Calculated properties

DFT-r2SCAN run on BaCu2As2 [I4/mmm], (1 0 3) face, Cu-terminated, with As beneath finished: surface energy γ = 0.48 J/m²
DFT-HSE06 run on hexagonal La2O3 [P-3m1], Sr on La's site next to interstitial H (remark: the host may rearrange around Sr_La–H_i(+1)) finished: total magnetic moment in charge state +1 = 1 μB
PBE0 run on α-Al2O3 [R-3c], vacancy of Al next to interstitial H (remark: the host may rearrange around v_Al–H_i(-4); v_Al–H_i(-4) may not be converged; v_Al can rearrange into a lower defect) finished: binding energy of the complex (energy cost of separating the pair) for v(Al)³⁻ + H(i)⁻ → (v(Al)–H(i))⁴⁻ = -0.74 eV
DFT-r2SCAN run on Sr2Co2O5 [Cc] finished: ΔEf = -2.10 eV per atom
DFT-r2SCAN run on LaCuPdSi2 [I4/mmm], configurationally random alloy finished: mixing energy = -2.1 meV atom⁻¹, Ω (regular solution model) = -0.021 eV per shared site, mass per unit volume = 6.85 g/cm³, unit-cell volume increase over the Vegard value = 0.3 %
DFT-r2SCAN run on indium(III) phosphide (InP), complex of Zn substituting for In and Cd substituting for In finished: binding energy of the complex (energy cost of separating the pair) for Cd(In)⁻ + Zn(In)⁻ → (Cd(In)–Zn(In))²⁻ = -0.28 eV
r2SCAN+rVV10 with HSE06 band edges run on BiSbTe3 [R3m], Bi self-interstitial, in the growth that favours it most (remark: further charges may be stable) finished: formation energy ΔEf with the Fermi level at the center of the bandgap = 1.41 eV
PBE0 run on wurtzite beryllia [P63mc], F substituting for O finished: ε(−/+) − Ev = 8.19 eV